DFT results

rev-vdW-DF2//r2SCAN+rVV10 gives the reaction [C2H3O2]* + Hf(NO3)4 → NO3* + [C2H3O2]Hf(NO3)3* at a full inhibitor layer of acetic acid (bound by AcOH + OH* → C2H3O2* + H2O; 6.7 per nm²), less one molecule per cell, on OH-terminated amorphous HfO2 (6.7 OH nm⁻²) (1.19 nm² cell) (remark: not checked against measurements; one patch of a glass that a learned potential made) a reaction energy (from the separated reactants to the adsorbed products) of -0.25 eV.